{"compound": "pristine C54-TiSi2(001)", "system": "inhibitor layer of pyridine (bound by pyridine → C5H4N* + H*), 1.57 nm² cell, 0.6 molecules per nm²", "method": "r2SCAN+rVV10", "remark": "the slab has a lower form", "θ_vdW": 0.19, "widest opening diameter [Å]": 10.8, "mean molecular height above the surface, measured to the topmost atom [Å]": 4.3}
{"compound": "F at the (114)[1-10] Σ9 STGB of bcc Mo", "system": "1.19 solute atoms per nm²", "method": "PBEsol", "remark": "the same calculation in r2SCAN missed its lab check", "energy change on moving the solute from its most stable bulk Mo site to the most stable segregation site (negative if bound) [eV]": -2.66}
{"compound": "cubic Al", "space_group": "Fm-3m, No. 225", "system": "nitrogen interstitial defect, most stable site, N next to 4 Al", "method": "r2SCAN", "d_min(N-Al) [Å]": 1.86, "distance from N to the nearest ideal Al lattice site [Å]": 1.73}
{"compound": "P42/nmc-phase ZrO2 whose cation sites are 12.5% Dy and whose O sites are 3.12% vacant, the vacancies compensating the dopant", "system": "stress-free, one quasi-random Zr28Dy4O62 cell", "method": "r2SCAN+rVV10", "mean Bader net atomic charge on dysprosium [e]": 2.22, "mean Bader net atomic charge on zirconium [e]": 2.69, "mean Bader net atomic charge on oxygen [e]": -1.36}